{"formula": "As1 Ni5 Se1 Te1", "sg": "Cmcm", "xc": "r²SCAN+D3(BJ)", "remark": "doubtful: two programs disagree under rev-vdW-DF2", "average distance from Te to its 4 nearest neighbors [angstrom]": 2.479}
{"formula": "Li1 Nb1 O12 Sr4 Ta2", "sg": "I4/mmm", "xc": "HSE06", "calculated band gap E_g [eV]": 4.1}
{"formula": "(100) F1 O1 Pu1 surface", "sg": "P4/nmm", "case": "9.8 Å thin film", "xc": "HSE06", "remark": "doubtful", "electron affinity χ [eV]": 1.1}
{"formula": "Sn3ZnO4", "sg": "Amm2", "xc": "r²SCAN+D3(BJ)", "average volume per atom [A^3/atom]": 17}